With GGA-PBEsol, we obtain for the (100) scheelite-type CsTcO4 surface (9.0 Å thick film) a CBM depth below vacuum of 4.3 eV.
Calculations on the (11-20) trigonal Be1 Cd1 Te3 Zn1 surface (P3m1, no. 156) (4.3 Å thick film) with r²SCAN yield an ionization potential of 5.8 eV.
With GGA-PBEsol, we obtain for the (010) surface of LiP (P21/c) (7.4 Å film) a specific surface energy of 0.8 J m⁻².
With HSE06, we obtain for Pt_Pd in tetragonal Ni6 Pd1 W1 (P4/mmm, no. 123) (1 of 4 replaced) a D(E) averaged from about 0.4 eV below to about 0.4 eV above EF of 0.378 states/eV per atom.
Calculations on the (101) tetragonal Rh3 Si1 surface (I4/mcm, no. 140) (10.8 Å thick film) with rev-vdW-DF2 yield a calculated band gap of 0.0 eV.
With GGA-PBEsol, we obtain for Cu_Co in cubic Co1 Mo1 Nb1 Ti1 (F-43m, no. 216) (1 of 8 replaced) (remark: doubtful) a cell spin magnetic moment of 0.790 Bohr magnetons.
Calculations on a 2D slab of monoclinic Co1 I1 S1 (C2/m, no. 12) (thickness 1 layer) with LDA yield a CBM depth below vacuum of 4.8 eV.
Calculations on tetragonal As1 Ba3 Br2 Cl1 (P4/mmm, no. 123) with DD-r2SCANH yield a calculated band gap of 2.1 eV.
With GGA-PBEsol, we obtain for the (10-10) trigonal Al1 Pd3 Sc2 surface (P-3m1, no. 164) (11.7 Å thick film) an electron work function of 3.9 eV.
Calculations on the (001) tetragonal Co8 Ga1 surface (I4/mmm, no. 139) (7.0 Å thick film) with GGA-PBEsol yield a net magnetic moment μ of 1.4 Bohr magnetons per atom.
With PET-OMAD-S (machine-learned potential), we obtain for Cu substituting for Mg in Mg2Pt9Ag (P4/mmm) (1 in 4) a substitution energy E_sub of 1.9 eV.
With r²SCAN, we obtain for hexagonal Ag3 As1 Ca3 P2 (P-6, no. 174) a V/N of 20 A^3/atom.
With WC, we obtain for the (010) surface of Sr3SSe2 (Immm) (6.1 Å film) a specific surface energy of 0.4 J m⁻².
With r2SCAN+rVV10, we obtain for hexagonal Mo1 Te8 Ti2 W1 (P-6m2, no. 187) a cell length a of 3.639 Å and a cell parameter along the c axis of 28.01 Å.
With GGA-PBEsol, we obtain for a (10-11) film of Ba4Au3 (about 9 Å thick, with Ca for the outermost Ba) a D(E) averaged from about 0.2 eV below to about 0.2 eV above EF of 0.952 states/eV per atom.
Calculations on Co2Pt3Ni4 (C2/m) with EAM (force field) yield a V/N of 12 A^3/atom.
Calculations on Au5Cu4Ge (P4/mmm) with r²SCAN yield a minimum optical phonon frequency ω_min at the Γ point (imaginary modes negative) of 24.58 cm^-1.
Calculations on a neutral S vacancy (6-fold site) in a sheet of CaBi2S4 (28-atom cell) with r2SCAN+D3(BJ)-ATM (remark: doubtful) yield a CBM depth below vacuum of 5.1 eV.
Calculations on Ti_W in trigonal C1 W2 (P-31m, no. 162) (1 of 18 replaced) with r²SCAN yield a cell length a of 5.219 Å, a cell parameter along the c axis of 4.754 Å, an average bond length at the dopant site (3 nearest neighbors) of 2.111 Å and a per-atom volume change ΔV/V0 of -0.078 %.
Calculations on As_P in rhombohedral In2 P2 Sr1 (R-3m, no. 166) (1 of 14 replaced) with optB88-vdW yield a calculated HOMO-LUMO energy gap ΔEHL of 0.044 eV.
With MACE-MPA-0 (machine-learned potential), we obtain for Cu2ZnPbSe4 (Fmm2) a V/N of 25 A^3/atom.
Calculations on Al_Si (next to 4 Hf, 4 Nb and 1 Zr) in tetragonal Hf1 Nb2 Si2 Zr1 (I4mm, no. 107) (1 of 10 replaced) with r²SCAN yield a D(E) averaged from about 0.4 eV below to about 0.4 eV above EF of 0.506 states/eV per atom.
With WC, we obtain for the (001) surface of PbPo (Fm-3m) (9.9 Å film) (remark: doubtful: it includes the strain energy of another functional's geometry) a specific surface energy of 0.3 J m⁻².
With r²SCAN, we obtain for Sc_Zr (7-fold site) in hexagonal In1 Pb3 Zr5 (P63/mcm, no. 193) (1 of 20 replaced) a cell length a of 8.904 Å, a cell parameter along the c axis of 6.019 Å, an average bond length at the dopant site (7 nearest neighbors) of 3.022 Å and a per-atom volume change ΔV/V0 of 0.071 %.